When InAl2PAs2 in Imm2 is calculated with DFT (PBE) (remark: without LO-TO splitting), the ω_max(Γ) is 414 1/cm. We ran r2SCAN meta-GGA on ZnMg3O4 in Pm-3m (at 10 gigapascals) and found that its lowest ω_opt(Γ) (< 0 if imaginary) is 201.6 1/cm and its average high-frequency dielectric constant is 3.371. We ran DFT (PBEsol) on KNbO3 in Amm2 (+2% biaxial strain in the (100) plane) and found that its E_strain is 5.620 meV atom⁻¹ and its average in-plane stress (tensile positive) is 3.412 GPa. When VCoO4 in Cmmm is calculated with DFT-LDA, the cell volume per atom is 8.8 Å³/atom. As measured, CsGeI3 (Pm-3m) has a = 6.05 Å (cubic perovskite, 573 K). When cubic perovskite cesium germanium iodide is calculated with r2SCAN meta-GGA (remark: doubtful: differences from other cells or methods may come from unequal k-meshes, smearings or other settings), the D_calc is 4.596 g/cc, the average distance from each atom to its closest neighbor is 3.227 Å and the unit cell dimension a is 5.961 Å. When TiHfPb2O6 in P4/mmm (at 9 gigapascals) is calculated with r2SCAN meta-GGA, the calculated minimum direct band gap is 1.973 eV. We ran PET-OMat-S (machine-learned potential) on Tl2Ga2SeTe3 in Cmmm and found that its cell volume per atom is 31.4 Å³/atom. We ran DFT-LDA on a sheet of Ge2PBr (+2.4% biaxial strain in its plane) and found that its ionization potential is 5.86 eV. When VBiN2F2 in Cmmm is calculated with DFT (PBE), the DOS within ~0.2 eV of EF is 0.339 states/eV per atom, the spin polarisation near the Fermi level is 14.96 % and the largest local magnetic moment (spin contribution) is 1.093 μB. When SnPb4SeTe4 in P4mm is calculated with DFT-LDA (remark: doubtful: it includes the strain energy of another functional's geometry), the formation energy is -0.14 eV atom⁻¹. When In2Ga3N5 in R-3m is calculated with DFT (PBE), the isotropic shear modulus μ (Hill approximation) is 94.72 GPa, the VRH Young's modulus is 242.6 GPa, the single-crystal elastic constant C11 is 327.5 GPa, the single-crystal elastic constant C12 is 141.8 GPa and the single-crystal elastic constant C13 is 79.76 GPa. When FeMnV2 in P4/mmm is calculated with vdW-DF-cx, the net magnetization is 0.12 μB per atom. When Al7Ni5Co2 in P2/m (+2.4% (010) biaxial strain) is calculated with MACE-MPA-0 (machine-learned potential), the cell volume per atom is 12.1 Å³/atom. We ran DFT (PBE) on GeSi7 in R3m (+1.6% (0001) biaxial strain) and found that its me* is 0.28 m₀. When lanthanum lutetium oxide (LaLuO3) in P3m1 (-1.6% (0001) biaxial strain) is calculated with DFT-LDA, the E_strain is 6.742 meV atom⁻¹ and the average in-plane stress (tensile positive) is -4.815 GPa. When NbTaO5 in Pm (at 8 gigapascals) is calculated with DFT-LDA (remark: doubtful), the distance from tantalum to the furthest atom in its first coordination sphere is 2.066 Å. We ran DFT (PBE) on Rb5Cl4I in P4/mmm and found that its lowest ω_opt(Γ) (< 0 if imaginary) is -28.96 1/cm. When LaYAl2O6 in P4/mmm (-1.6% uniaxial strain along [001]) is calculated with DFT (PBEsol), the cell volume per atom is 10.3 Å³/atom. We ran DFT (PBE) on In2Sc2YN5 in Imm2 (ε_[100] = -1%, uniaxial) and found that its distance from indium to the furthest atom in its first coordination sphere is 2.430 Å and its average lateral strain is 0.228 %. We ran PET-MAD-S 1.6 (machine-learned potential) on Ga6HfNb in C2/m and found that its lowest ω_opt(Γ) (< 0 if imaginary) is 73.80 1/cm. We ran DFT (PBE) on Al8Co3Ir5 in Amm2 (+2% (100) biaxial strain) and found that its DOS within ~0.4 eV of EF is 0.320 states/eV per atom. When InBP2 in P-4m2 is calculated with HSEsol, the calculated band gap is 0.76 eV. We ran DFT (PBEsol) on GdAs2AlO6 in R3 (at 7.5 gigapascals) and found that its unit cell dimension a is 5.564 Å, its c-axis length is 13.44 Å, its D_calc is 5.948 g/cc, its average distance from each atom to its closest neighbor is 1.905 Å and its average nearest-neighbor distance at the 3-coordinate Gd site is 2.139 Å. When Sn2PbCaO6 in Amm2 is calculated with DFT (PBE), the me* is 0.53 m₀. When SnInNi in P3m1 is calculated with DFT-LDA, the formation energy is 0.03 eV atom⁻¹. When Mg6S5Se in P3m1 (-1% biaxial strain in the (10-10) plane) is calculated with DFT (PBEsol), the c-axis length is 19.45 Å, the D_calc is 2.328 g/cc, the average distance from each atom to its closest neighbor is 2.445 Å, the d_min(Se–first shell) is 2.515 Å, the distance from selenium to the furthest atom in its first coordination sphere is 2.562 Å and the out-of-plane strain ε⊥ for the (10-10) orientation is 1.090 %. We ran PET-OMat-S (machine-learned potential) on half-Heusler SnPtTh and found that its incompressibility is 111 GPa. When alumina (Al2O3) in R3m (ε_[11-20] = -0.75%, uniaxial) is calculated with rigid-ion Morse (force field), the E_strain is 0.270 meV atom⁻¹ and the uniaxial stress σ (positive in tension) is -1.411 GPa. We ran B3LYP on CuSbTe2 in Pnma and found that its calculated band gap is 1.05 eV. We ran revPBE on SnAl2Ga2O8 in C2/m (ε_[001] = +3%, uniaxial) (remark: doubtful) and found that its hole eff. mass (directional harmonic avg.) is 2.787 m₀. When MoW3O12 in P4 (ε_biax = +2% in the (001) plane, all other strains zero) is calculated with DFT (PBEsol), the E_strain is 2.945 meV atom⁻¹ and the average in-plane stress (tensile positive) is 2.518 GPa. When Zn2SeTe in P3m1 (+1% (10-10) biaxial strain) is calculated with DFT (PBE), the c-axis length is 6.984 Å, the D_calc is 5.207 g/cc, the average distance from each atom to its closest neighbor is 2.545 Å, the d_min(Te–first shell) is 2.632 Å, the distance from tellurium to the furthest atom in its first coordination sphere is 2.696 Å and the out-of-plane strain ε⊥ for the (10-10) orientation is -0.734 %.